monoclinic tungsten(VI) oxide in P21/c, monoclinic was studied in r²SCAN, where its vibrational free energy (50 K) equals 75 meV/atom, its vibrational free energy (100 K) equals 73 meV/atom, its vibrational free energy (200 K) equals 64 meV/atom, its vibrational free energy (298 K) equals 48 meV/atom, its vibrational free energy (600 K) equals -36 meV/atom and its vibrational free energy (1000 K) equals -201 meV/atom. Within r²SCAN, Lu2Ba2O5 in Ima2, orthorhombic is found to have a vibrational free energy (50 K) of 46 meV/atom, a vibrational free energy (100 K) of 42 meV/atom, a vibrational free energy (200 K) of 26 meV/atom, a vibrational free energy (298 K) of 1 meV/atom, a vibrational free energy (600 K) of -116 meV/atom and a vibrational free energy (1000 K) of -328 meV/atom. Within r2SCAN+U, NiLa2Ba2Te2O12 in R-3, rhombohedral is found to have a vibrational free energy (50 K) of 60 meV/atom, a vibrational free energy (100 K) of 58 meV/atom, a vibrational free energy (200 K) of 46 meV/atom, a vibrational free energy (298 K) of 27 meV/atom, a vibrational free energy (600 K) of -69 meV/atom and a vibrational free energy (1000 K) of -253 meV/atom. copper gallium sulfide in Pmn21, orthorhombic was studied in r²SCAN, where its vibrational free energy (50 K) equals 38 meV/atom, its vibrational free energy (100 K) equals 35 meV/atom, its vibrational free energy (200 K) equals 18 meV/atom, its vibrational free energy (298 K) equals -9 meV/atom, its vibrational free energy (600 K) equals -133 meV/atom and its vibrational free energy (1000 K) equals -355 meV/atom. Within r²SCAN, Cu3Au-type Ir3Hf is found to have a vibrational free energy (50 K) of 25 meV/atom, a vibrational free energy (100 K) of 22 meV/atom, a vibrational free energy (200 K) of 1 meV/atom, a vibrational free energy (298 K) of -32 meV/atom, a vibrational free energy (600 K) of -174 meV/atom and a vibrational free energy (1000 K) of -423 meV/atom. CdCuAgGeSe4 in I-4, tetragonal was studied in r2SCAN+rVV10, where its vibrational free energy (50 K) equals 24 meV/atom, its vibrational free energy (100 K) equals 17 meV/atom, its vibrational free energy (200 K) equals -9 meV/atom, its vibrational free energy (298 K) equals -46 meV/atom, its vibrational free energy (600 K) equals -203 meV/atom and its vibrational free energy (1000 K) equals -472 meV/atom. Cu5Ge in Cmmm was studied in r²SCAN, where its vibrational free energy (50 K) equals 28 meV/atom, its vibrational free energy (100 K) equals 25 meV/atom, its vibrational free energy (200 K) equals 5 meV/atom, its vibrational free energy (298 K) equals -25 meV/atom, its vibrational free energy (600 K) equals -162 meV/atom and its vibrational free energy (1000 K) equals -403 meV/atom. Within r²SCAN, Mo2BC in Cmcm is found to have a vibrational free energy (50 K) of 72 meV/atom, a vibrational free energy (100 K) of 71 meV/atom, a vibrational free energy (200 K) of 63 meV/atom, a vibrational free energy (298 K) of 48 meV/atom, a vibrational free energy (600 K) of -33 meV/atom and a vibrational free energy (1000 K) of -194 meV/atom. Within r²SCAN, potassium nitrate phase IV in Pnma, orthorhombic is found to have a vibrational free energy (50 K) of 88 meV/atom, a vibrational free energy (100 K) of 85 meV/atom, a vibrational free energy (200 K) of 68 meV/atom, a vibrational free energy (298 K) of 44 meV/atom, a vibrational free energy (600 K) of -60 meV/atom and a vibrational free energy (1000 K) of -250 meV/atom. Zr4SiN2 in Cmcm, orthorhombic was studied in r²SCAN, where its vibrational free energy (50 K) equals 52 meV/atom, its vibrational free energy (100 K) equals 50 meV/atom, its vibrational free energy (200 K) equals 39 meV/atom, its vibrational free energy (298 K) equals 20 meV/atom, its vibrational free energy (600 K) equals -78 meV/atom and its vibrational free energy (1000 K) equals -267 meV/atom. Ti2ZrPb3O9 in Cm, monoclinic was studied in r²SCAN, where its vibrational free energy (50 K) equals 55 meV/atom, its vibrational free energy (100 K) equals 51 meV/atom, its vibrational free energy (200 K) equals 37 meV/atom, its vibrational free energy (298 K) equals 15 meV/atom, its vibrational free energy (600 K) equals -93 meV/atom and its vibrational free energy (1000 K) equals -292 meV/atom. Hg2Rh in P4/mmm, tetragonal was studied in r²SCAN, where its vibrational free energy (50 K) equals 18 meV/atom, its vibrational free energy (100 K) equals 10 meV/atom, its vibrational free energy (200 K) equals -20 meV/atom, its vibrational free energy (298 K) equals -62 meV/atom, its vibrational free energy (600 K) equals -235 meV/atom and its vibrational free energy (1000 K) equals -524 meV/atom.